DFT results

Ta6WBi (Pm-3) by DFT-r2SCAN => D_calc 16.63 g/cm3, cohesive energy 7.16 eV per atom, total DOS at the Fermi energy 0.667 per eV per atom
LiFe4N4 (I4/m) by DFT-r2SCAN => D_calc 4.70 g/cm3, formation energy ΔEcp relative to the most competing phases 43 meV/atom, cohesive energy 4.57 eV per atom, total DOS at the Fermi energy 0.14 per eV per atom
CuFeCrO3 (P-3) by r2SCAN+U => D_calc 5.88 g/cm3, formation energy ΔEcp relative to the most competing phases 91 meV/atom, total DOS at the Fermi energy 0.09 per eV per atom
Rb3SmSb2 (Cmce) by r2SCAN+rVV10 => D_calc 3.99 g/cm3, formation energy ΔEcp relative to the most competing phases 80 meV/atom
Mn2Fe3NiB3 (Fmmm) by DFT-r2SCAN => D_calc 7.40 g/cm3, formation energy ΔEcp relative to the most competing phases 96 meV/atom, cohesive energy 5.08 eV per atom, total DOS at the Fermi energy 0.54 per eV per atom
MgTa2N4 (P2/c) by DFT-r2SCAN => D_calc 8.64 g/cm3, formation energy ΔEcp relative to the most competing phases 134 meV/atom, cohesive energy 6.42 eV per atom
MgSi3 (Pbcm) by DFT-r2SCAN => D_calc 2.19 g/cm3, formation energy ΔEcp relative to the most competing phases 70 meV/atom, cohesive energy 3.94 eV per atom
Sr2Nb2O5 (P4/mmm) by DFT-r2SCAN => D_calc 5.69 g/cm3, formation energy ΔEcp relative to the most competing phases 58 meV/atom, cohesive energy 6.26 eV per atom, total DOS at the Fermi energy 0.27 per eV per atom
CaSc5V3 (P6_3/mcm) by DFT-r2SCAN => D_calc 3.38 g/cm3, formation energy ΔEcp relative to the most competing phases 199 meV/atom, cohesive energy 3.83 eV per atom, total DOS at the Fermi energy 0.81 per eV per atom
YVCo3 (Pmmn) by DFT-r2SCAN => D_calc 6.85 g/cm3, formation energy ΔEcp relative to the most competing phases 67 meV/atom, cohesive energy 4.67 eV per atom, total DOS at the Fermi energy 0.65 per eV per atom
VCrRh2 (I4/mmm) by DFT-r2SCAN => D_calc 9.49 g/cm3, formation energy ΔEcp relative to the most competing phases 61 meV/atom, cohesive energy 5.02 eV per atom, total DOS at the Fermi energy 0.98 per eV per atom
Ir2FeAl (P4/mmm) by DFT-r2SCAN => D_calc 14.36 g/cm3, cohesive energy 6.23 eV per atom, total DOS at the Fermi energy 0.27 per eV per atom
Sn2BiF (P1) by r2SCAN+rVV10 => D_calc 6.86 g/cm3, formation energy ΔEcp relative to the most competing phases 67 meV/atom, cohesive energy 3.44 eV per atom, total DOS at the Fermi energy 0.05 per eV per atom
BaAuInO4 (C2/c) by DFT-r2SCAN => D_calc 7.85 g/cm3, formation energy ΔEcp relative to the most competing phases 63 meV/atom, cohesive energy 4.38 eV per atom
BeGe5Sb2 (P-4m2) by DFT-r2SCAN => D_calc 5.31 g/cm3, formation energy ΔEcp relative to the most competing phases 12 meV/atom, cohesive energy 3.53 eV per atom, total DOS at the Fermi energy 0.00 per eV per atom
NiW2O7 (Pnma) by r2SCAN+U+rVV10 => D_calc 7.92 g/cm3, formation energy ΔEcp relative to the most competing phases 42 meV/atom
TlIn3S5 (P21/m) by DFT-r2SCAN => D_calc 5.32 g/cm3, formation energy ΔEcp relative to the most competing phases -10 meV/atom, cohesive energy 3.42 eV per atom
FeCo3 (Immm) by DFT-r2SCAN => D_calc 8.64 g/cm3, formation energy ΔEcp relative to the most competing phases 9 meV/atom, cohesive energy 4.81 eV per atom, total DOS at the Fermi energy 0.71 per eV per atom
NbMoSn2 (Pmma) by DFT-r2SCAN => D_calc 7.11 g/cm3, formation energy ΔEcp relative to the most competing phases 94 meV/atom, cohesive energy 4.65 eV per atom, total DOS at the Fermi energy 0.50 per eV per atom
VIr (Pm-3m) by DFT-r2SCAN => D_calc 14.34 g/cm3, formation energy ΔEcp relative to the most competing phases 241 meV/atom, cohesive energy 6.26 eV per atom, total DOS at the Fermi energy 0.94 per eV per atom
NaFeO2 (R3) by DFT-r2SCAN => D_calc 2.91 g/cm3, formation energy ΔEcp relative to the most competing phases 78 meV/atom, cohesive energy 4.57 eV per atom [measured: NaFeO2 (phase not stated): density = 4.05 g/cm³]
La2Pd3Cu2 (Cmcm) by DFT-r2SCAN => D_calc 8.48 g/cm3, formation energy ΔEcp relative to the most competing phases 58 meV/atom, cohesive energy 4.57 eV per atom, total DOS at the Fermi energy 0.41 per eV per atom
AlHfVO6 (Pnc2) by DFT-r2SCAN => D_calc 6.64 g/cm3, formation energy ΔEcp relative to the most competing phases 48 meV/atom, cohesive energy 6.64 eV per atom
HfSi6 (Cmcm) by DFT-r2SCAN => D_calc 4.30 g/cm3, formation energy ΔEcp relative to the most competing phases 40 meV/atom, cohesive energy 5.11 eV per atom, total DOS at the Fermi energy 0.11 per eV per atom
Ho2CuO4 (I4/mmm) by DFT-r2SCAN => D_calc 9.03 g/cm3
Be15Al4O21 (P31m) by DFT-HSE06 => D_calc 3.05 g/cm3, formation energy ΔEcp relative to the most competing phases 127 meV/atom
TiRh3Bi12 (R-3) by r2SCAN+rVV10 => D_calc 10.26 g/cm3, formation energy ΔEcp relative to the most competing phases 107 meV/atom, cohesive energy 3.40 eV per atom, total DOS at the Fermi energy 0.40 per eV per atom
LiSm2YTe5 (Cmc2_1) by r2SCAN+rVV10 => D_calc 6.13 g/cm3, formation energy ΔEcp relative to the most competing phases 33 meV/atom
Co2NiCu6 (P-3m1) by DFT-r2SCAN => D_calc 9.20 g/cm3, formation energy ΔEcp relative to the most competing phases 46 meV/atom, cohesive energy 4.12 eV per atom, total DOS at the Fermi energy 0.49 per eV per atom
AgReO4 (F-43m) by DFT-r2SCAN => D_calc 3.00 g/cm3, formation energy ΔEcp relative to the most competing phases 86 meV/atom, cohesive energy 4.96 eV per atom [measured: AgReO4 (I41/a): density = 7.05 g/cm³ (298 K)]
CdAuS2 (C2/m) by DFT-r2SCAN => D_calc 6.91 g/cm3, formation energy ΔEcp relative to the most competing phases 122 meV/atom, cohesive energy 2.95 eV per atom
Sr4TaP (P-3m1) by DFT-r2SCAN => D_calc 3.47 g/cm3, formation energy ΔEcp relative to the most competing phases 74 meV/atom, cohesive energy 3.55 eV per atom, total DOS at the Fermi energy 0.60 per eV per atom